At the DFT-PBEsol level, Al$_{2}$GaGeSr$_{2}$ (Pmm2) shows a longest distance from Al to its first shell of neighbours of 2.528 Å.
According to PBE+U, Ba6Mn5O15 (R3) has a largest spin moment on one atom of 4.560 μB.
At the PBE0@PBE level, MoO$_{12}$W$_{3}$ (P4) (under biaxial strain of -3% in the (100) plane) shows a computed smallest direct gap of 3.031 eV.
According to PBE+D3(BJ), SbTe$_{4}$V (P$\bar{6}$m2) has a density of 7.090 g/cm³, a mean distance to the nearest neighbour of 2.870 Å, a lattice constant a of 3.618 Å, a lattice constant c of 14.12 Å and a mean distance from the Te site to its 3 nearest neighbours of 2.870 Å.